Computed values

YScInN3 [Pmmm] | DFT (r2SCAN) (remark: doubtful: it includes the strain energy of another functional's geometry) | mixing energy relative to Sc₂InN₃ and Y₂InN₃ in the Pmmm structure 21.09 meV/atom